2H-MoS<sub>2</sub>, hydrogen replacing sulfur / r²SCAN+rVV10 with HSE06 band edges (remark: such peaks were too low in GaN; this method missed its lab check on levels) / photoluminescence peak energy for radiative recombination of a valence-band hole with the defect in charge state -1 0.74 eV
h-BN (P63/mmc), Au on B's site / r²SCAN+rVV10 with HSE06 band edges (remark: such peaks were too low in GaN) / photoluminescence peak energy for radiative recombination of a valence-band hole with the defect in charge state -1 2.65 eV
ordered Ge<sub>0.25</sub>Si<sub>0.75</sub> (P-4m2), iodine replacing germanium, ordered alloy / r²SCAN with HSE06 band edges (remark: a charge may not be stable; such peaks were too low in GaN; this method missed its lab check on levels) / emission peak energy for radiative electron capture in charge state +2 0.61 eV
4H-SiC (P63mc), Sr on Si's site, on the 2a site with 4 C neighbours at a mean 1.88 Å / r²SCAN with HSE06 band edges (remark: such peaks were too low in GaN) / emission peak energy for radiative electron capture in charge state 0 1.37 eV
ferroelectric LiNbO<sub>3</sub> (R3c), nickel interstitial / r²SCAN with HSE06 band edges (remark: a lower state may be missing; such peaks were too low in GaN) / emission peak energy for radiative electron capture in charge state +4 2.07 eV
monoclinic As<sub>2</sub>Se<sub>3</sub>, carbon replacing selenium, Wyckoff position 4e, coordinated by 2 As at 2.41 Å on average / r²SCAN+rVV10 with HSE06 band edges (remark: a lower state may be missing; such peaks were too low in GaN) / photoluminescence peak energy for radiative recombination of a valence-band hole with the defect in charge state -2 1.01 eV
ZrO2 (Pca21), Ni on Zr's site / r²SCAN with HSE06 band edges (remark: such peaks were too low in GaN; this method missed its lab check on levels) / emission peak energy for radiative electron capture in charge state -1 2.60 eV
wurtzite ZnO (P6<sub>3</sub>mc), arsenic replacing oxygen / r²SCAN with HSE06 band edges (remark: such peaks were too low in GaN; this method missed its lab check on levels) / photoluminescence peak energy for radiative recombination of a valence-band hole with the defect in charge state -1 1.48 eV
B4C (Cm), interstitial Fe / r²SCAN with HSE06 band edges (remark: a lower state may be missing; such peaks were too low in GaN) / emission peak energy for radiative electron capture in charge state +1 1.65 eV
rhombohedral Bi<sub>2</sub>Te<sub>3</sub> (R-3m), boron replacing tellurium, at the 6c lattice site, which has 3 bismuth and 2 tellurium atoms as neighbours (mean distance 3.36 Å) / r²SCAN+rVV10 with HSE06 band edges (remark: such peaks were too low in GaN; this method missed its lab check on levels) / photoluminescence peak energy for radiative recombination of a valence-band hole with the defect in charge state +2 0.32 eV
rutile MgF<sub>2</sub> (P4<sub>2</sub>/mnm), arsenic interstitial / r²SCAN with HSE06 band edges (remark: a lower state may be missing; an unsure finite-size correction; such peaks were too low in GaN) / emission peak energy for radiative electron capture in charge state +2 2.90 eV
monoclinic HfO<sub>2</sub> (P2<sub>1</sub>/c), ruthenium replacing hafnium / r²SCAN with HSE06 band edges (remark: such peaks were too low in GaN) / emission peak energy for radiative electron capture in charge state 0 2.06 eV